r2SCAN predicts that a random alloy of Ba0.381Pb0.619TiO3 in P4mm has a mixing enthalpy of 3.9 meV per atom, an interaction parameter Ω of 0.082 eV per shared site, a theoretical density of 7.05 g cm⁻³ and a volume expansion relative to Vegard's rule of -1.0 %. r2SCAN predicts that a random solid solution of Mg₀.₉₃₈Cu₀.₀₆₂O in No. 225 has a mixing enthalpy of 7.1 meV per atom, an interaction parameter Ω of 0.243 eV per shared site, a theoretical density of 3.81 g cm⁻³ and a volume expansion relative to Vegard's rule of 0.2 %.